First-principles data

Si(001)–SiO2 interface model 2, O atom (bonded to 2 Si at 1.60 to 1.63 Å with an angle of 137°; 2.6 Å from the defect's centre; 1.5 Å into the amorphous SiO2 from the interface) at interstitial H (charge +1; 0.3 Å into the Si from the interface) in a stack
functional: PBEsol ΔSCF on HSE06 geometries
remark: atoms' shifts narrowly missed their lab check; one small model of the interface
O 1s core-level shift relative to the same atom in the defect-free structure: 0.76 eV
initial-state contribution to the O 1s core-level shift relative to the same atom without the defect: 0.82 eV
final-state (screening) contribution to the O 1s binding energy shift relative to the same atom in the defect-free structure: -0.06 eV

amorphous InGaZnO4 of low density (4.75 g/cm³), O atom (neighbours Ga at 1.88 Å (which has 4 O), In at 2.07 Å (5 O), In at 2.12 Å (5 O); 2.76 Å from the defect) at an O vacancy with one H 4.1 Å away (charge +1; as H on metal; the missing O was bonded to 2 Ga and 1 Zn; the metals nearest to the vacant site are Zn at 2.0 Å, Ga at 2.5 Å, Ga at 3.3 Å, In at 3.6 Å and In at 3.7 Å)
functional: LAK ΔSCF on r2SCAN geometries
remark: not checked against measurements; a learned potential made the glass; includes a lasting rearrangement of the glass; without the cell's charged background, about 0.2 eV higher per unit of positive charge
O 1s core-level shift (CLS) from the mean O binding energy in the pristine film: 0.12 eV

amorphous Al2O3 capped with amorphous HfO2, O atom (bonded to 1 Al at 1.74 Å and 2 Hf at 2.09 to 2.35 Å; 3.0 Å from the defect's centre; 0.2 Å into the amorphous HfO2 from the interface) at an O vacancy with added H (charge +1; 0.5 Å into the amorphous HfO2 from the interface) in a stack
functional: r2SCAN ΔSCF on HSE06 geometries
remark: atoms' shifts narrowly missed their lab check; one small model of the interface; includes a wider rearrangement of the stack; atoms move off their sites
O 1s core-level shift relative to the same atom in the defect-free structure: -0.42 eV

ordered Hf0.5Zr0.5O2 (Pc, no. 7), complex formed by an Al dopant on a Zr site and a La dopant on a Zr site, polar orthorhombic phase, Hf and Zr in alternate (001) planes, charge -2, atom: O with 1 Al at 1.85 Å, 1 Hf at 2.03 Å and 1 La at 2.30 Å, 1.8 Å from the defect
functional: r2SCAN ΔSCF
remark: such values missed their lab check
O 1s BE shift referenced to the same crystallographic site in the pristine host: -0.55 eV
O 1s core-level binding energy shift relative to the average over O sites in the perfect crystal: -0.77 eV
initial-state O 1s binding-energy shift with respect to the corresponding site in the pristine crystal: -0.75 eV
ΔEB(O 1s) due to final-state effects (vs. the same site in the pristine host): 0.20 eV

amorphous In-Zn-O with In:Zn = 1:5, O atom (of a hydroxyl; neighbours Zn at 1.97 Å (which has 4 O), Zn at 2.01 Å (4 O), Zn at 2.06 Å (4 O); H at 1.006 Å; 1.01 Å from the defect) at interstitial H (charge +1; as a hydroxyl; nearest metals Zn at 2.2 Å, Zn at 2.3 Å, Zn at 2.4 Å, Zn at 2.5 Å and Zn at 2.6 Å)
functional: r2SCAN ΔSCF
remark: a learned potential made the glass; without the cell's charged background, about 0.2 eV higher per unit of positive charge
O 1s core-level shift (CLS) from the mean O binding energy in the pristine film: 1.68 eV

amorphous In-Zn-O with In:Zn = 1:1, O atom (neighbours Zn at 1.95 Å (which has 4 O), Zn at 2.00 Å (5 O), In at 2.20 Å (6 O), In at 2.35 Å (6 O)), defect-free, melt-quenched sample 6
functional: LAK ΔSCF on r2SCAN geometries
remark: not checked against measurements; a learned potential made the glass
O 1s core-level shift (CLS) from the mean O binding energy in the pristine film: -0.24 eV

monoclinic HfO2, complex formed by a Sn dopant on a Hf site and a Ta dopant on a Hf site, charge -1, atom: O with 1 Ta at 1.90 Å, 1 Hf at 2.14 Å and 1 Sn at 2.32 Å, 1.9 Å from the defect
functional: HSE06 ΔSCF on r2SCAN geometries
remark: such values missed their lab check
O 1s BE shift referenced to the same crystallographic site in the pristine host: -0.01 eV
O 1s core-level binding energy shift relative to the average over O sites in the perfect crystal: -0.27 eV

hexagonal La2O3(0001) hydroxylated to 10.0 OH groups/nm², surface O atom (bonded to O and 3 La; 2.6 Å below the adsorbate-free surface's top heavy atom) beside reacted Cl2 (split into 2 × Cl (on La)), at a coverage of 0.83/nm²
functional: HSE06 ΔSCF on r2SCAN+rVV10 geometries
remark: its lab check passed, but had no case like this; one of several forms of this termination; the surface is metastable, as it has a lower form; the substrate's O line converged slowly; other products may be lower; a little less sure, as it converged slowly
ΔBE(O 1s) vs. the substrate peak: 2.89 eV

non-crystalline HfO2 confined between the (001) faces of two Ti3AlC electrodes, O atom (bonded to 3 Hf at 2.03 to 2.29 Å; 3.3 Å from the defect's centre; 4.4 Å into the amorphous HfO2 from the electrode's outer plane) at interstitial O (1.8 Å into the amorphous HfO2 from the electrode's outer plane) in a stack
functional: LAK ΔSCF on r2SCAN geometries
remark: atoms' shifts narrowly missed their lab check; one small model of the interface; the stack's own moments are left out; the shift's zero is unsure by a few tenths of an eV
O 1s CLS vs. the mean BE 3–5.5 Å from the metal in defect-free a-HfO2: 0.29 eV

amorphous 1:2:1 indium-gallium-zinc oxide, O atom (of a hydroxyl; neighbours Ga at 1.85 Å (which has 4 O), Zn at 2.10 Å (4 O), Zn at 2.23 Å (3 O); H at 1.017 Å; 1.02 Å from the defect) at interstitial H (charge -1; as a hydroxyl; nearest metals Ga at 2.2 Å, Zn at 2.4 Å, Zn at 2.5 Å, Ga at 2.5 Å and Zn at 2.6 Å)
functional: LAK ΔSCF on r2SCAN geometries
remark: a learned potential made the glass; metals trap two of the electrons, and in HSE06 such forms are almost never as stable as charge +1; includes a lasting rearrangement of the glass; without the cell's charged background, about 0.2 eV higher per unit of positive charge
O 1s core-level shift (CLS) from the mean O binding energy in the pristine film: 0.78 eV

Hf0.5Zr0.5O2/SiO2 on Si(001), O atom (bonded to 1 Hf at 1.93 Å and 1 Zr at 1.99 Å with an angle of 102°; 2.4 Å from the defect's centre; 0.2 Å into the amorphous SiO2 from the SiO2/Hf0.5Zr0.5O2 interface nearest the channel's lower face) at interstitial H (charge -1; 2.2 Å into the amorphous SiO2 from the SiO2/Hf0.5Zr0.5O2 interface nearest the channel's lower face) in a stack
functional: HSE06 ΔSCF
remark: atoms' shifts narrowly missed their lab check; one small model of the interface
EB(O 1s) − mean EB(O 1s, interior of defect-free a-SiO2 on the upper channel face): -2.75 eV

orthorhombic Hf0.5Zr0.5O2 capacitor with W(001) electrodes and 6.0 excess oxygen atoms per nm², O atom (bonded to 1 W at 2.00 Å and 2 Zr at 2.09 to 2.12 Å; 3.4 Å from the defect's centre; 2.1 Å into the orthorhombic Hf0.5Zr0.5O2 from the electrode's outer plane that the polarization points towards) at C on O's site (in the electrode's outer plane that the polarization points towards) in a stack
functional: PBEsol ΔSCF on r2SCAN geometries
remark: atoms' shifts narrowly missed their lab check; one small model of the interface; the stack has a lower, rebuilt form; atoms move off their sites
O 1s core-level shift relative to the same atom in the defect-free structure: 0.67 eV
initial-state contribution to the O 1s core-level shift relative to the same atom without the defect: 0.61 eV
final-state (screening) contribution to the O 1s binding energy shift relative to the same atom in the defect-free structure: 0.06 eV

amorphous InGaZn4O7 capped with amorphous HfO2, O atom (bonded to 1 Ga at 1.88 Å, 1 In at 2.13 Å and 1 Hf at 2.15 Å; bonded to the added Hf; 3.3 Å into the amorphous InGaZn4O7 from the interface) at Hf on Zn's site with added H (charge +3; 3.5 Å into the amorphous InGaZn4O7 from the interface) in a stack
functional: r2SCAN ΔSCF on HSE06 geometries
remark: atoms' shifts narrowly missed their lab check; one small model of the interface; includes a wider rearrangement of the stack
oxygen 1s binding energy minus its average over the interior of the amorphous InGaZn4O7 lacking the defect: 0.44 eV

alpha-quartz SiO2, complex formed by a Ga dopant on a Si site and an interstitial Na atom, charge 0, atom: O with 1 Si at 1.59 Å, 1 Ga at 1.85 Å and 1 Na at 2.16 Å, 1.8 Å from the defect
functional: HSE06 ΔSCF on r2SCAN geometries
remark: such values missed their lab check
O 1s XPS chemical shift relative to the defect-free host: -1.06 eV

amorphous HfO2 on amorphous SiO2, O atom (bonded to 1 H at 0.97 Å and 3 Hf at 2.18 to 2.33 Å; bonded to the added H; 3.2 Å into the amorphous HfO2 from the interface) at interstitial H (charge +1; 4.0 Å into the amorphous HfO2 from the interface) in a stack
functional: PBEsol ΔSCF on HSE06 geometries
remark: atoms' shifts narrowly missed their lab check; one small model of the interface; includes a wider rearrangement of the stack
O 1s core-level shift relative to the same atom in the defect-free structure: 2.14 eV
initial-state contribution to the O 1s core-level shift relative to the same atom without the defect: 1.47 eV
final-state (screening) contribution to the O 1s binding energy shift relative to the same atom in the defect-free structure: 0.67 eV

SiO2/4H-SiC(11-20) interface, O atom (bonded to 3 Si at 1.84 to 1.86 Å; 0.3 Å from the defect's centre; 2.5 Å into the 4H-SiC from the interface) at a C vacancy (charge +2; 2.2 Å into the 4H-SiC from the interface) in a stack
functional: PBEsol ΔSCF on HSE06 geometries
remark: atoms' shifts narrowly missed their lab check; one small model of the interface; atoms move off their sites; includes this model's interface dipole
oxygen 1s binding energy minus its average over the interior of the amorphous SiO2 lacking the defect: 1.47 eV
O 1s ΔBE (initial-state part, ref. mean BE inside a-SiO2 without the defect): 3.30 eV
total minus initial-state O 1s BE shift, both measured from the mean line inside the amorphous SiO2 with the defect absent: -1.83 eV

amorphous Al2O3 on the (-201) surface of β-Ga2O3, O atom (bonded to 1 H at 0.96 Å and 3 Ga at 2.02 to 2.10 Å; bonded to the added H; 1.4 Å into the β-Ga2O3 from the interface) at an O vacancy with added 2 H (charge +2; 0.6 Å into the amorphous Al2O3 from the interface) in a stack
functional: r2SCAN ΔSCF on HSE06 geometries
remark: atoms' shifts narrowly missed their lab check; one small model of the interface; the glass has partly ordered; atoms move off their sites
O 1s core-level shift relative to the mean line in defect-free β-Ga2O3: 1.99 eV

HfO2/SiO2 bilayer on (110) silicon, O atom (bonded to 4 Hf at 2.11 to 2.66 Å; 2.2 Å from the defect's centre; 1.7 Å into the amorphous HfO2 from the SiO2/HfO2 interface nearest the channel's upper face) at an O vacancy (charge +2; 3.5 Å into the amorphous HfO2 from the SiO2/HfO2 interface nearest the channel's upper face) in a stack
functional: HSE06 ΔSCF
remark: atoms' shifts narrowly missed their lab check; one small model of the interface; includes a wider rearrangement of the stack; atoms move off their sites; the defect has rebonded away from its first site; includes this model's interface dipole
EB(O 1s) − mean EB(O 1s, interior of defect-free a-SiO2 on the upper channel face): -0.79 eV

amorphous 3:2:1 indium-gallium-zinc oxide, O atom (of a hydroxyl; neighbours Zn at 1.97 Å (which has 5 O), Zn at 2.16 Å (4 O), In at 2.22 Å (6 O); H at 0.984 Å; 0.98 Å from the defect) at interstitial H (charge +1; as a hydroxyl; nearest metals Zn at 2.4 Å, In at 2.5 Å, Zn at 2.5 Å, Ga at 2.6 Å and Zn at 2.7 Å)
functional: r2SCAN ΔSCF
remark: a learned potential made the glass; without the cell's charged background, about 0.2 eV higher per unit of positive charge
O 1s core-level shift (CLS) from the mean O binding energy in the pristine film: 1.68 eV

amorphous In-Zn oxide (In:Zn = 1:2), O atom (neighbours Zn at 2.00 Å (which has 4 O), Zn at 2.01 Å (4 O), Zn at 2.06 Å (4 O), In at 2.06 Å (4 O); 2.26 Å from the defect) at an O vacancy (charge +2; the missing O was bonded to 2 In and 2 Zn; nearest metals Zn at 2.2 Å, In at 2.5 Å, In at 2.6 Å, Zn at 2.7 Å and Zn at 3.1 Å)
functional: r2SCAN ΔSCF
remark: not checked against measurements; a learned potential made the glass; without the cell's charged background, about 0.2 eV higher per unit of positive charge
O 1s core-level shift (CLS) from the mean O binding energy in the pristine film: 0.65 eV

amorphous In-Zn oxide (In:Zn = 1:3), O atom (neighbours Zn at 1.93 Å (which has 4 O), Zn at 1.97 Å (4 O), Zn at 1.98 Å (4 O), Zn at 2.40 Å (4 O); 2.7 Å from the defect) at an O vacancy holding one H (charge +1; as H on metal; the missing O was bonded to 4 Zn; nearest metals Zn at 1.9 Å, Zn at 2.0 Å, Zn at 2.0 Å, Zn at 3.0 Å and Zn at 3.5 Å)
functional: LAK ΔSCF on r2SCAN geometries
remark: not checked against measurements; a learned potential made the glass; without the cell's charged background, about 0.2 eV higher per unit of positive charge
O 1s core-level shift (CLS) from the mean O binding energy in the pristine film: 0.16 eV

hydroxyl-covered (0001) face of alpha-Al2O3 bearing 15.3 bridged OH groups per square nanometre, O atom (in C4H10AlO2; bonded to C and Al; one of 2 alike) of the adsorbed product of the step O-AlMe(OiPr)* + H2O2 → O-Al(OMe)(OiPr)* + H2O (earlier: AlMe2(OiPr) monomer binds at O-H and loses Me as CH4), at a coverage of 0.73/nm²
functional: PBEsol ΔSCF on r2SCAN+rVV10 geometries
remark: not checked against measurements; the product may have lower forms
O 1s BE shift (ref. O bound to C and Al in DMAI vapor): -1.79 eV

amorphous In-Ga oxide (In:Ga = 3:1), O atom (of a hydroxyl; neighbours In at 2.25 Å (which has 5 O), In at 2.28 Å (6 O), In at 2.36 Å (7 O); H at 1.013 Å; 1.01 Å from the defect) at interstitial H (charge -1; as a hydroxyl; nearest metals In at 2.5 Å, In at 2.5 Å, In at 2.6 Å, In at 2.8 Å and In at 3.2 Å)
functional: LAK ΔSCF on r2SCAN geometries
remark: a learned potential made the glass; metals trap two of the electrons, and in HSE06 such forms are almost never as stable as charge +1; includes a lasting rearrangement of the glass; without the cell's charged background, about 0.2 eV higher per unit of positive charge
O 1s core-level shift (CLS) from the mean O binding energy in the pristine film: 0.61 eV

hydroxylated anatase TiO2(001) slab with 4.7 terminally bound OH per nm² of surface, O atom (in C2H3O2; bonded to C; accepting 2 H bonds from O) of the adsorbed product of the step OH* + AcOH → OAc* + H2O, at a coverage of 0.78/nm²
functional: r2SCAN ΔSCF on r2SCAN+rVV10 geometries
remark: not checked against measurements; the real surface's full reconstruction is left out; the product may have lower forms
O 1s binding energy shift relative to O bonded to C in gas-phase AcOH: -0.86 eV
ΔBE_initial(O 1s) vs. O bonded to C in AcOH(g): 1.09 eV
screening contribution to the O 1s binding energy shift with respect to O bound to C in gaseous AcOH: -1.95 eV